Simulation summary

When the reaction 3 Al(C2H5)3(g) + 2 Ni(CO)4(g) → Ni2Al3(s) + 9 C2H4(g) + 8 CO(g) + 9/2 H2(g) is calculated with rev-vdW-DF2 (remark: this method missed its lab check, putting depositions too far uphill), the E_elec(products) − E_elec(reactants) is 10.54 eV, the Gibbs free energy of reaction at 200 °C and 1 bar partial pressure of each gas is -1.31 eV, the Gibbs free energy of reaction at 300 °C and 1 bar partial pressure of each gas is -3.44 eV and the Gibbs free energy of reaction at 400 °C and 1 bar partial pressure of each gas is -5.54 eV.

When the product complex of the gas-phase ligand exchange InH(CH3)2 + AlH3 → InH2(CH3) + AlH2(CH3) (singlet) is calculated with ωB97M-V//ωB97X-D3(BJ) (remark: not checked against measurements), the ΔH_298 with respect to the isolated reactants is -138.2 kJ/mol.

We ran rev-vdW-DF2 on the CH₃CH(CH₂)NC(CH₃)NCH(CH₃)CH₃–NiSi(010) adsorption system (nickel/silicon surface termination, Miller indices in the b < a < c setting) and found that its smallest bond length between C of the adsorbate and Si of the surface is 1.93 Å, its smallest bond length between N of the adsorbate and Si of the surface is 1.85 Å, its length of the longest C-C bond within the adsorbed species is 1.53 Å and its longest C-N bond length in the adsorbate is 1.51 Å.

When an N vacancy (charge -1; 6.2 Å into the GaN from the interface at the N face (000-1) of GaN; nearest its centre are Ga at 1.8 Å, Ga at 1.8 Å and Ga at 1.8 Å) in a stack of pseudomorphic Al0.25Ga0.75N on GaN(0001) is calculated with PBEsol on HSE06 geometries (remark: atoms' shifts narrowly missed their lab check; one small model of the interface; the alloy is an ordered stand-in), the initial-state N 1s binding energy shift due to the defect, for a single atom 3.4 Å from the defect centre is -0.60 eV.

We ran collision-limit rate theory on ωB97M-V//ωB97X-D3(BJ) on the vapor-phase ligand metathesis of AlF₃ with GeH₄ giving AlHF₂ and GeH₃F (remark: not checked against measurements; no saddle was found, and the real rate may be far lower) and found that its log10 of an upper limit on the rate constant (cm³ molecule⁻¹ s⁻¹) at 100 °C in the high-pressure limit is -23.5, its log10 of an upper limit on the rate constant (cm³ molecule⁻¹ s⁻¹) at 200 °C in the high-pressure limit is -20.3, its log10 of an upper limit on the rate constant (cm³ molecule⁻¹ s⁻¹) at 300 °C in the high-pressure limit is -18.1 and its log10 of an upper limit on the rate constant (cm³ molecule⁻¹ s⁻¹) at 400 °C in the high-pressure limit is -16.6.

When the gas-phase protolysis Cu(iPr-amd) + (CH3)2NNH2 → Cu(CH3N(CH3)NH) + HiPr-amd (HiPr-amd: N,N'-diisopropylacetamidine, iPr-amd: N,N'-diisopropylacetamidinate) is calculated with transition-state theory with Eckart tunneling on PBE0-D3(BJ)//ωB97X-D3(BJ) (remark: the same calculation in ωB97M-V missed its lab check on rates; in ωB97M-V at 300 °C it's limited by the products' separation, so only an upper bound; overstated, as the saddle lies below the reactants), the log10 of the bimolecular rate constant in cm³/(molecule·s) at 100 °C (high-pressure limit) is -14.1, the log10 of the bimolecular rate constant in cm³/(molecule·s) at 200 °C (high-pressure limit) is -12.9, the log10 of the bimolecular rate constant in cm³/(molecule·s) at 300 °C (high-pressure limit) is -12.2 and the log10 of the bimolecular rate constant in cm³/(molecule·s) at 400 °C (high-pressure limit) is -11.6.

We ran ωB97M-V/C-PCM//B3LYP-D4 on Si(GeH₃)(OH)₂–GeH₃ + H2O (aqueous Si–Ge cleavage, SiGe cluster model) (extra explicit H2O: 6, medium: pure water, mechanism: associative) (remark: this method missed its lab check; ωB97M-V's barriers for Ge and SiGe are far above those from measured etch rates) and found that its Δ‡G at 25 °C (greatest increase from the reactants or any preceding local minimum) is 78.6 kJ/mol and its log10 of the per-bond transition state theory rate in s⁻¹ at 25 °C in pure H2O is -1.0.

When Cr migration by the vacancy mechanism in RuSi (space group Pm-3m) (on Ru's site, paired with a vacancy of Ru, rich limits set by the pure elements or spontaneous vacancies, ignoring other compounds) is calculated with r2SCAN (remark: this method missed its lab check; may not be converged with the cell's size; an upper bound; sensitive to the numerical settings; diffusion in real samples may be far faster), the diffusion activation energy at the equilibrium vacancy concentration under Ru-rich conditions is 4.84 eV and the diffusion activation energy at the equilibrium vacancy concentration under Si-rich conditions is 4.57 eV.

We ran HSE06 on r2SCAN geometries on an In atom (bonded to 6 O at 2.08 to 2.29 Å) in amorphous multicomponent oxide with In, Ga and Zn cations in a mole ratio of 4:1:1 (no defects, quench #5) (remark: such values missed their lab check, which had only other elements; a learned potential made the glass) and found that its C_Q(¹¹⁵In) is -130 MHz.

We ran HSE06 on r2SCAN geometries on Ge-doped α-Ga₂O₃ (R-3c) with 3.12% of the Ga sites substituted (1.3×10²¹ cm⁻³) (periodically doped with neutral impurities, r2SCAN cell parameters from before doping, excluding SOC) (remark: not checked against measurements) and found that its electron–dopant coupling strength (RMS matrix element × cell volume, Δk = 0.70 Å⁻¹, 1.31 eV from the CB edge) is 69 eV Å³.

We ran r2SCAN on an O atom (bonded to 2 Ga and 1 Zn at 1.82 to 2.07 Å) in a-GaZnO (Ga:Zn = 5:1) (no defects, quench #6) (remark: such values missed their lab check; a learned potential made the glass) and found that its ¹⁷O quadrupole coupling constant (C_Q) is -7.02 MHz and its asymmetry parameter η of the electric field gradient tensor is 0.55.

We ran rev-vdW-DF2 on the reaction Ni(CH2CHCH2)(Cp)* → Ni(cyclo[CCHCHCHCH])(CH2CHCH2)* + H* on Al/Ni-terminated NiAl(110) precovered with 12.8 Al per nm² (0.94 nm² cell) (remark: this method missed its lab check on clean surfaces' barriers; the surface itself rearranges; a lower path, on which other bonds change too, may exist; it binds differently on the clean surface) and found that its transition-state destabilisation relative to the clean surface, both energies referenced to the gas (positive = less stable) is 0.02 eV.

We ran HSE06 on Al on Si's site next to Si on N's site in β-Si3N4 (space group P63/m) (charge +1, spin 1/2, on the N site with 3 Si at a mean 1.73 Å, about C1 symmetry, nucleus: N with 2 Si at 1.68 to 1.71 Å and 1 Al at 1.79 Å, 2.67 Å from the atom with the most spin) (remark: this charge is never the stable one) and found that its ¹⁴N principal hyperfine coupling constant (smallest in magnitude) is 21.0 MHz, its principal component of A(¹⁴N) with the second-largest magnitude is 21.2 MHz, its ¹⁴N hyperfine A-tensor eigenvalue with the largest absolute value is 36.5 MHz and its core spin-polarisation contribution to the ¹⁴N Fermi contact term is -4.68 MHz.

When H diffusion into the Mo(100) surface (1.3 H atoms per nm², from the lowest-energy site up to 2.15 Å below the surface to the lowest-energy site 2.15–4.3 Å below it, without tunneling) is calculated with r2SCAN+rVV10 + harmonic transition-state theory on rescaled rev-vdW-DF2 geometries and vibrations (remark: the same calculation in rev-vdW-DF2 missed its lab check), the log₁₀ k (T = 200 °C, k in s⁻¹) is 9.1, the log₁₀ k (T = 300 °C, k in s⁻¹) is 9.8 and the log₁₀ k (T = 400 °C, k in s⁻¹) is 10.3.

When arsenic replacing oxygen (As_O) in monoclinic ZrO₂ (O site surrounded by 3 Zr atoms averaging 2.09 Å away, m_tot(q = +7) = 0 μB, m_tot(q = +6) = 1 μB) is calculated with DD-r2SCAN (remark: it has rearranged away from the named sites; one charge is never the lowest (negative U); an unsure charge correction; the carrier changes its orbital on the way; one vibration describes it poorly; the host also self-traps holes; such barriers missed their lab check, and real ones can be far lower), the classical hole capture barrier at charge +6 from the configuration coordinate diagram is 0.05 eV and the Marcus barrier for hole capture in charge state +6 is 0.03 eV.

When the nitrogen–strontium complex (N_O–Sr_Hf) in ordered Hf₀.₅Zr₀.₅O₂ (space group Pc, monoclinic) (polar orthorhombic phase, Hf and Zr in alternate (001) planes, charge +1, on the O site with 2 Hf at 2.04 to 2.13 Å and 1 Zr at 2.17 Å, atom: O with 1 N at 1.46 Å, 1 Hf at 2.10 Å, 1 Zr at 2.31 Å and 1 Sr at 2.49 Å, 1.5 Å from the defect) is calculated with r2SCAN, the net Bader charge on O in the ground state is -0.91 e and the change in O Bader charge relative to the perfect crystal is 0.41 e.

When thermal ALD of Rh on Rh(111) from Rh(CH2CHCH2)3, then CH3CH2OH (doses: 10 Pa for 2 s then 100 Pa for 10 s, with 5 s purges) is calculated with a mean-field microkinetic model on r2SCAN+rVV10//rev-vdW-DF2 (worse than guessing on published processes) (remark: this model missed its lab check; the precursor already loosens a ligand as it lands; the model has no sink for the precursor's carbon, so any that stays limits growth; the slab's lower magnetic state isn't used; no growth of Rh, with solid C favoured; that may be false, as this functional puts deposition too far uphill), the net per-cycle Rh growth at 400 °C is 0.00 atoms/nm².

When the F-43m InP host with calcium incorporated at 3.12% of the indium lattice positions (6.1×10²⁰ cm⁻³) (neutral dopants in a periodic supercell, lattice constants fixed at the undoped r2SCAN+rVV10 values, without SOC) is calculated with r2SCAN (remark: the same calculation in HSE06 missed its lab check), the calculated doping-induced band gap change between the host-like band edges is 0.059 eV.

When the recoil ejection of F from the surface of amorphous HfO₂ with 2 F substituted for each O at 0.8 per nm², from the bare surface (F atom 0.57 Å below the topmost atom, with 2 F-Hf bonds to the surface, recoil along the outward surface normal, 1.19 nm² cell, 0 K) is calculated with r2SCAN molecular dynamics (remark: not checked against measurements; the fragment may still share charge with the slab where its flight was stopped; a learned potential made the glass; from the kinematics of one elastic head-on hit from behind, so not a sputtering threshold), the minimum He ion energy needed to transfer the threshold recoil energy is 15.8 eV, the minimum Ne ion energy needed to transfer the threshold recoil energy is 9.09 eV, the minimum Ar ion energy needed to transfer the threshold recoil energy is 10.4 eV, the minimum Kr ion energy needed to transfer the threshold recoil energy is 15.1 eV, the minimum Xe ion energy needed to transfer the threshold recoil energy is 20.6 eV and the electron energy at which the maximum energy transfer T_max equals the threshold recoil energy is 73.4 keV.

We ran detailed balance with unit sticking on optB88-vdW//rev-vdW-DF2 on cyclic C(CH₂CH₃)CH₂CH₂CH₂CH adsorbed on the Ir(100) surface (remark: the same calculation in rev-vdW-DF2 missed its lab check on binding energies) and found that its log10 of the desorption rate constant in s⁻¹ at 200 °C is -1.1, its log10 of the desorption rate constant in s⁻¹ at 300 °C is 2.3 and its log10 of the desorption rate constant in s⁻¹ at 400 °C is 4.7.

We ran LDA on PbTiO₃ (perovskite) (epitaxial (110) film, +2% misfit strain, single-domain P1 phase, pseudocubic frame with a ≤ b, at 0 K and constant strain) (remark: the same calculation in r2SCAN+rVV10 missed its lab check; the cell is polar, so this may be a frozen ferroelectric's response; one mode may be slightly unstable) and found that its lowest principal static dielectric constant is 30.2, its median eigenvalue of the static permittivity tensor ε_s is 164 and its static relative permittivity ε_r (maximum principal value) is 498.

We ran r2SCAN molecular dynamics on the recoil ejection of H from the surface of HCl-treated Si(111) (starting termination of one H per top Si, uptake of 5.2 HCl per nm²) (PKA: H with 1 H–Si bond to the surface, depth from topmost atom: 2.27 Å, direction: outward normal, cell: 1.15 nm², temperature: 0 K) (remark: this method missed its lab check on differences between elements' cohesive energies; from the kinematics of one elastic head-on hit from behind, so not a sputtering threshold) and found that its minimum He ion energy needed to transfer the threshold recoil energy is 6.43 eV, its minimum Ne ion energy needed to transfer the threshold recoil energy is 22.8 eV, its minimum Ar ion energy needed to transfer the threshold recoil energy is 43.0 eV, its minimum Kr ion energy needed to transfer the threshold recoil energy is 88.0 eV, its minimum Xe ion energy needed to transfer the threshold recoil energy is 137 eV and its electron energy at which the maximum energy transfer T_max equals the threshold recoil energy is 1.90 keV.

We ran r2SCAN on a Ga atom (with a share of the trapped electrons; neighbours O at 1.89, 2.01 and 2.04 Å; nearest metal Zn at 2.61 Å; 1.65 Å from the defect) at an O vacancy holding one H (charge -1; as H on metal; the missing O was bonded to 1 Ga and 3 Zn; nearest metals Ga at 1.7 Å, Zn at 1.9 Å, Zn at 2.1 Å, Zn at 2.3 Å and Ga at 3.5 Å) in a-GaZnO (Ga:Zn = 1:2) (remark: such values missed their lab check; a learned potential made the glass; metals trap two of the electrons, and in HSE06 such forms are almost never as stable as charge +1) and found that its gallium-71 quadrupolar coupling C_Q is -27.1 MHz and its asymmetry parameter η of the electric field gradient tensor is 0.70.

When Rh_Ti in C49-TiSi₂(021) (Si termination, site depth 1.3 Å) (setting with a < c < b) is calculated with rev-vdW-DF2 (remark: this method missed its lab check on pure metals; the real surface would probably be partly covered by its own adatoms), the substitutional formation energy E_form (Rh supplied by solid rhodium, Ti removed to solid titanium) is 1.03 eV and the segregation energy E_seg with respect to the same type of site at a depth of 4.5 Å (negative if this site is favoured) is -0.71 eV.